Simulation summary

When the band of the symmetric Si-C stretch of CH3 bonded to Si (one mode per cell) at the reacting site after the step Si-H* + SiMe3(NMe2) → Si-SiMe3* + HNMe2 on H–Si(110) (one Si–H bond per surface Si) (1.3 nm² cell) is calculated with GGA-PBEsol (remark: not checked against measurements; the product may have lower forms), the IIR per cell (E ⊥ surface) is 5.5 km/mol.